Simulation summary

[ωB97X-D3(BJ)] gaseous CHCl=CHCl⁺, doublet, cation of: (Z)-1,2-dichloroethylene (remark: the ion is twisted about the double bond): C–Cl bond length = 1.640 Å, C–H bond length = 1.087 Å, separation between the carbon atoms = 1.395 Å
[ωB97X-D3(BJ)] gaseous CH2ClCH2Cl, name: 1,2-dichloroethane: C–Cl bond length = 1.783 Å, C–H bond length = 1.088 Å, separation between the carbon atoms = 1.514 Å